Simulation summary

Q: What does r2SCAN meta-GGA give for an ultrathin sheet of AgCrP2Se6 (space group C2, #5) (1 monolayer)?
A: The computed E_g is 1.11 eV.

Q: What does DFT (PBEsol) give for the (001) face of BaMoS4 (space group I4_1/a, #88) (thickness t = 16.2 Å)?
A: The computed E_g is 1.05 eV.

Q: What does DFT (PBE) give for Sr2HfNbO6 (space group P4/mmm, #123)?
A: The computed E_g is 0.00 eV.

Task: estimate the PBE0@PBE result for the (10-10) surface of wurtzite SiGe (space group P63mc) (3.4 Å film, hydrogen-capped).
Answer: computed E_g 2.97 eV
Measurements on Si0.5Ge0.5 (alloy, amorphous) find an optical gap of 1.45 eV (film, hydrogenated a-Si,Ge:H, about 50 at.% Ge, glow discharge, Tauc plot).